Simulation summary

r²SCAN gives ordered Cs₀.₅Rb₁.₅PtCl₆ (space group P4̄m2) a formation energy of -1.5 eV/atom.
EAM (force field) gives the (001) surface of Cu3Al2 (space group C2/m) (4.3 Å film) a surface formation energy of 1.5 J/m².
PBE gives cubic AlP a volume per atom of 21 Å³/atom.
r²SCAN gives a (110) slab of MgLiBi (space group F4̄3m) (11.4 Å thick) (remark: doubtful: the reference from which the result counts may be unsound) a surface formation energy of 0.3 J/m².
MACE-MPA-0+D3(BJ) (machine-learned potential) gives a neutral missing oxygen atom (next to 1 Ge) in ordered HfGe₀.₅Si₀.₅O₄ (space group I4̄m2) (36-site supercell, all Δμ = 0 relative to the elemental phases) a ΔEf of 4.0 eV.
PET-OMAD-S (machine-learned potential) gives AuCuSnBi (space group P3m1) a formation energy of -0.1 eV/atom.
WC gives Ni (space group Fm3̄m) a net magnetization of 0.6 μ_B/atom. Experimentally, Ni (Fm-3m) has a saturation moment per atom of 0.6 μB (bulk).
PBEsol gives Ga3AlP4 (space group R3m) a length of lattice vector a of 3.850 angstrom and a unit-cell edge length c of 37.72 angstrom.
SevenNet-l3i5 (machine-learned potential) predicts that ordered TlGaTe₁.₅Se₀.₅ (space group Fmm2) has a frequency of the highest optical mode at Γ in the computed cell of 227.1 cm-1 and an enthalpy of mixing ΔH_mix from the I4/mcm end members TlGaTe₂ and TlGaSe₂ of 3.396 meV/atom.
PBEsol gives a neutral Hf vacancy (site 1 of 2) in Hf3ZrO8 (space group Amm2) (24-atom cell) a calculated width of the largest electronic gap close to EF of 3.153 eV and a calculated energy gap between occupied and unoccupied states of 0.144 eV.
PBEsol+D3(BJ) gives Bi substituting for Te in TlGaSeTe (space group R3m) (1 in 7) (remark: doubtful: it includes the strain energy of another functional's geometry) an energy of substitution of 0.9 eV.
PBE predicts that Ir₃PtAg₄ (space group P6̄m2) has a net magnetization of 0.1 μ_B/atom.
PBE0 predicts that a substitutional lead impurity at the aluminum site in AlBN₂ (space group Pmc2₁) (sublattice concentration 1/8) has a calculated width of the largest electronic gap close to EF of 2.212 eV, a calculated energy gap between occupied and unoccupied states of 1.785 eV, a total spin moment per cell of 1 μ_B and a max. atomic spin moment ms of 0.194 μ_B.
PBE gives a (100)-oriented film of BaIn₄ (roughly 7 Å in thickness, outermost In sites occupied by Li) (remark: doubtful) a near-Fermi-level density of states (DOS, window half-width ≈ 0.2 eV) of 0.668 states/eV per atom.
PBEsol gives a substitutional tin impurity at the aluminum site (site 2 of 4) in ordered Ga₀.₅Al₀.₅As₀.₅Sb₀.₅ (space group Pm) (12.5% Sn doping) a length of lattice vector a of 7.267 angstrom, a b of 4.224 angstrom, a unit-cell edge length c of 13.89 angstrom, a ⟨dNN⟩ (dopant site, 4-fold coordination) of 2.751 angstrom and a lattice volume change on a per-atom basis of 1.927 %.
WC predicts that a (001) slab of rock-salt GaN (10.7 Å thick) has a calculated bandgap energy of 0.0 eV. In experiments on bulk GaN (phase not stated), the band gap is 3.4 eV (direct, approximate).
rev-vdW-DF2 gives a substitutional antimony impurity at the tellurium site (site 3 of 3) in ordered MoSe₀.₅Te₁.₅ (space group P3m1) (sublattice concentration 1/12) (remark: doubtful) a total spin moment per cell of 0.204 μ_B and a max. atomic spin moment ms of 0.037 μ_B.
r²SCAN predicts that a two-dimensional (2D) nanosheet of LiBiBr₄ (space group C2/m) (1 monolayer) has an ionization potential of 7.3 eV.
r2SCAN+rVV10 predicts that a two-dimensional (2D) nanosheet of MgSn₃O₄ (space group Pmm2) (1 monolayer) (remark: doubtful: it includes the strain energy of another functional's geometry) has a formation energy of -1.6 eV/atom.
SevenNet-l3i5 (machine-learned potential) predicts that a neutral aluminum antisite on the indium site in ordered In₀.₅Al₀.₅N (space group I4̄2d) (32-site supercell, all Δμ = 0 relative to the elemental phases) has a ΔEf of -2.4 eV.
HSE06@PBE predicts that a (112̄0) slab of ordered Cd₀.₅Zn₀.₅S₀.₅Se₀.₅ (space group R3m) (4.1 Å thick) has an ionization potential of 6.7 eV.
LDA gives a (110) slab of Fe₂CoPd (space group P4/mmm) (7.8 Å thick) a net magnetization of 2.0 μ_B/atom.
WC predicts that a (100) slab of LaMnRuSi₂ (space group I4̄m2) (4.1 Å thick) has a work function Φ of 3.3 eV.
rev-vdW-DF2 gives a neutral silicon antisite on the germanium site in ordered Sn₀.₅Ge₀.₂₅Si₀.₂₅O₂ (space group Cmm2) (48-atom supercell) a calculated width of the largest electronic gap close to EF of 1.552 eV and a calculated energy gap between occupied and unoccupied states of 1.552 eV.
PBE0 gives the (001) surface of FeSiO3 (space group C2/c) (5.0 Å film) a calculated bandgap energy of 2.6 eV.
HSE06@PBE gives a sheet of MoSeTe (space group P-3m1) (3 layers) a calculated bandgap energy of 0.9 eV.
r²SCAN gives Sr substituting for La in rhombohedral LaAlO3 (space group R-3c) (12.5% Sr) a length of lattice vector a of 5.357 angstrom, a unit-cell edge length c of 13.11 angstrom, a ⟨dNN⟩ (dopant site, 12-fold coordination) of 2.714 angstrom and a lattice volume change on a per-atom basis of -0.136 %.
HSE06@PBE gives a neutral missing oxygen atom (site 1 of 6) in ordered In₀.₅Ga₁.₅O₃ (space group Cm) (30-atom supercell) a calculated width of the largest electronic gap close to EF of 2.917 eV and a calculated energy gap between occupied and unoccupied states of 2.917 eV. In the lab, In0.5Ga1.5O3 (alloy) shows a band gap of 4.55 eV (PLD film).
HSE06@PBE gives a two-dimensional (2D) nanosheet of ordered In₀.₅Ga₀.₅Se (space group R3m) (4 ML) a calculated bandgap energy of 1.2 eV.
PET-OMat-S (machine-learned potential) predicts that a neutral missing potassium atom in K₂PdH₄ (space group I4/mmm) (35-site supercell, all Δμ = 0 relative to the elemental phases) has a ΔEf of 0.9 eV.
LDA+U predicts that InLiO (space group P4/mmm) has a near-Fermi-level density of states (DOS, window half-width ≈ 0.4 eV) of 0.169 states/eV per atom.
r2SCAN+SOC predicts that TaSi₄C₅ (space group Imm2) has a near-Fermi-level density of states (DOS, window half-width ≈ 0.4 eV) of 0.189 states/eV per atom.